First-principles data

## LiCuCl2 [P3m1], (11-20) surface, 7.8 Å film
r2SCAN results
E_vac − E_VBM: 5.44 eV